First-principles data

| formula | space group | system | theory | remark | result |
|---|---|---|---|---|---|
| Ag3As2O8 | P-1 | - | r2SCAN | - | unit-cell edge length a 5.009 Å; lattice parameter b 5.948 Å; c-axis length 6.809 Å |
| Mn3N | - | (11-20) film, thickness ≈ 8 Å | PBEsol | doubtful | magnetic moment per atom 0.50 Bohr magnetons per atom |
| BiAuO2 | P21/m, monoclinic | (001) facet, film 11.8 angstroms in thickness | PBEsol | - | E_vac − E_VBM 4.77 eV |
| InAu2Ti3 | P4/mmm, tetragonal | neutral In self-interstitial (In_i), 24 atoms per supercell | PBEsol | doubtful | net spin magnetization integrated over the cell 2.989 μB |
| InBi3Sb2Te9 | Cm, monoclinic | sheet, 1-layer slab | r2SCAN+D3(BJ) | doubtful | E_vac − E_VBM 5.34 eV |
| Ba2CN2Br2 | C2/m, monoclinic | (010) facet, film 11.5 angstroms in thickness | r2SCAN+SOC | - | electron affinity χ 1.19 eV |
| AlGa2PAs2 | C2, monoclinic | Mg dopant on a Ga site (Mg_Ga) (next to 3 As and 1 P), substituted fraction x = 1/12 | PBEsol | - | substitutional energy 0.64 eV |
| NiMoP | Pnma, orthorhombic | (010) facet, film 10.9 angstroms in thickness | HSEsol | - | DOS within ~0.2 eV of EF 0.328 states/eV per atom |
| Pt7Cu4 | P-1 | (010) surface, 4.6 Å film | vdW-DF-cx | - | E_vac − EF 5.46 eV |
| ZnNiPtTi | I-4m2, tetragonal | - | r2SCAN+rVV10 | - | volume 13.4 Å³ per atom |
| La6Ir2CoAu | R3 | - | r2SCAN+SOC | - | DOS within ~0.4 eV of EF 0.780 states/eV per atom |
| Ta2PdS6 | C2/m | Se substituting for S (site 2 of 3), 1 in 18 | optB88-vdW | - | DOS within ~0.4 eV of EF 0.123 states/eV per atom |
| Sn2Sc7Te2 | Imm2, orthorhombic | - | PET-OMat-S (machine-learned potential) | - | Debye temperature from elastic wave velocities 280.4 K |
| CuAu3Hf2 | P4mm, tetragonal | (110) facet, film 4.9 angstroms in thickness | r2SCAN+rVV10 | - | γ_surf 1.51 J/m² |
| GaIn6N2As5 | R3m, rhombohedral | neutral Ga self-interstitial (Ga_i), 42 atoms per supercell | WC | - | DOS within ~0.4 eV of EF 0.121 states/eV per atom |
| V5Sb4 | I4/m, tetragonal | - | PET-OMat-S (machine-learned potential) | - | E_form -0.13 eV per atom |
| InLaO | P4/nmm, tetragonal | (100) facet, film 6.1 angstroms in thickness | r2SCAN | - | average nearest-neighbor distance ⟨dNN⟩ 2.541 Å; slab thickness d between the centres of the outermost atoms 4.021 Å; minimum distance between any two atoms 2.273 Å |
| Ga5NiIr6 | Immm, orthorhombic | (001) facet, film 12.7 angstroms in thickness | r2SCAN | - | magnetic moment per atom 0.17 Bohr magnetons per atom |
| GaZn4Au | P4/mmm, tetragonal | Ge dopant on a Ga site (Ge_Ga), substituted fraction x = 1/4 | WC | - | DOS within ~0.4 eV of EF 0.215 states/eV per atom |
| MgTaNi2 | P4/mmm | Nb substituting for Ta, 1 in 8 | r2SCAN+SOC | doubtful: it includes the strain energy of another functional's geometry | substitutional energy 0.26 eV |
| Pt12Hf3Sc | P4/mmm, tetragonal | neutral Pt-site vacancy (V_Pt) (site 2 of 5), 32 atoms per supercell | PBEsol | - | DOS within ~0.4 eV of EF 0.322 states/eV per atom |
| Ca3Zn2Si4 | C2/m | - | SOGGA | doubtful: it includes the strain energy of another functional's geometry | E_form -0.47 eV per atom |
| WTa5C6 | C2/m, monoclinic | (110) facet, film 8.9 angstroms in thickness | PBEsol | - | E_vac − EF 3.97 eV |
| FeLu2S4 | Fd-3m, cubic | - | vdW-DF-C09 | - | DOS within ~0.4 eV of EF 0.489 states/eV per atom; spin polarization near the Fermi level -97.66 %; maximum local spin moment 3.364 μB |
| AgRhMg6 | I4/mmm, tetragonal | (100) facet, film 9.1 angstroms in thickness | rev-vdW-DF2 | doubtful: it includes the strain energy of another functional's geometry | γ_surf 0.97 J/m² |
| PdRuSc2 | P4/mmm, tetragonal | Nb dopant on a Sc site (Nb_Sc), substituted fraction x = 1/16 | PBEsol | - | substitutional energy 1.13 eV |
| ordered Sn0.125Ge0.875 | P-4m2, tetragonal | - | r2SCAN | - | unit-cell edge length a 4.098 Å; c-axis length 11.58 Å |
| Co3Ti | R-3m, rhombohedral | (0001) facet, film 18.4 angstroms in thickness | PET-OMat-S (machine-learned potential) | - | γ_surf 2.17 J/m² |
| ordered Sn0.5Ge0.4375Si0.0625 | P3m1, trigonal | neutral Sn-site vacancy (V_Sn) (site 4 of 8), 48 atoms per supercell | r2SCAN | - | mean outward displacement of first-shell atoms from the defect site -0.584 Å; maximum host-atom displacement 0.614 Å |
| Pd4Pt2Y2B | I4/mmm, tetragonal | neutral H interstitial (H_i), 36-atom supercell, elemental reference states | r2SCAN | - | E_form 0.75 eV |
| Nb8Ni | I4/mmm | (100) surface, 9.6 Å film | HSE06 | - | E_vac − EF 3.58 eV |
| Rh2Sc3 | P-3m1, trigonal | (0001) facet, film 5.5 angstroms in thickness | PBEsol+DMFT | - | largest lasting magnetic moment of any d shell in the paramagnetic regime 0.024 μB; maximum instantaneous local moment of a d shell 1.170 μB; quasiparticle mass enhancement factor m*/mb 1.010 |